ZrO2 (P42/nmc), Co on Zr's site, with the pure elements as reservoirs; rev-vdW-DF2 with HSE06 band edges (remark: not checked against measurements); defect formation energy at mid-gap 8.47 eV; favored charge state for the Fermi level at the gap center -2 e